Compound	Symmetry	Functional	Distance to the next valence band [eV]
Au3NaCs2F12	R-3	DFT (r2SCAN)	0.00